Simulation summary

1. triclinic Pb3S2Te (P-1, no. 2), neutral Pb vacancy (VPb) (next to 5 S and 1 Te), 24-atom cell: r²SCAN mean outward shift of the defect site's first shell of neighbours 0.134 Å, largest shift of a host atom 0.504 Å
2. monoclinic Cd3AsI3 (Pm, no. 6), As-site Sn (SnAs), 1 in 4: mTASK net spin moment of the cell 0.988 μB, largest spin moment on one atom 0.257 μB
3. tetragonal Ni3Pt2 (I4/mmm, no. 139), (101) surface plane, 5.3 Å film: CHGNet 0.3.0 (machine-learned potential) surface energy 1.7 J/m²
4. tetragonal NiScMg (P4/mmm, no. 123), neutral Sc vacancy (VSc), 24-atom cell: HSE06 density of states within about 0.4 eV of the Fermi level 0.449 states/eV per atom
5. orthorhombic CuAu2Pd5 (Pbam, no. 55), neutral Au-on-Cu antisite (AuCu), 32-atom cell, from the pure elements: r²SCAN formation energy 0.1 eV
6. W5S7Se3, S-site Sb (SbS) (site 3 of 7) in a sheet, 1 in 14: HSE06 calculated widest gap near the Fermi level 1.756 eV, calculated gap between filled and empty levels 0.420 eV, net spin moment of the cell 1 μB, largest spin moment on one atom 0.186 μB
7. trigonal Zr2Hf2S5Se3 (P3m1, no. 156), neutral interstitial Li atom (Li(i)), 36-atom cell: rVV10 (remark: doubtful) net spin moment of the cell 0.147 μB, largest spin moment on one atom 0.021 μB
8. orthorhombic Ga2NiBa (Cmcm, no. 63), (001) surface plane, 3.5 Å film: r²SCAN work function 3.2 eV